Computed values

- ReSSe (space group #186): PBE+D3(BJ) (remark: without LO-TO splitting) highest zone-center phonon 359 cm⁻¹
- Sn2KRbO3 (space group #166), (0001) in-plane biaxial strain of -0.5%: SevenNet-0+D3(BJ) (machine-learned potential) (remark: without LO-TO splitting) highest zone-center phonon 619 cm⁻¹
- Sn3Si7 (space group #119): PET-OMAD-S (machine-learned potential) (remark: without LO-TO splitting) highest zone-center phonon 465 cm⁻¹
- CrInSrO4 (space group #107): CHGNet 0.3.0 (machine-learned potential) (remark: not the ground state; without LO-TO splitting) highest zone-center phonon 621 cm⁻¹
- TaSi (space group #65): PBE (remark: without LO-TO splitting) highest zone-center phonon 385 cm⁻¹
- SnSiO4 (space group F-43m), at 1.5 GPa: PBEsol (remark: without LO-TO splitting) highest zone-center phonon 1102 cm⁻¹
- Zn2Cd2S3Se (space group #156): PBEsol (remark: without LO-TO splitting) highest zone-center phonon 328 cm⁻¹
- Ge5HfN8 (space group #6): PET-OMAD-S (machine-learned potential) (remark: without LO-TO splitting) highest zone-center phonon 940 cm⁻¹